Calculated properties

ZrAsTe (space group Immm) by r2SCAN+D4 → bulk modulus B<sub>0</sub> 71 GPa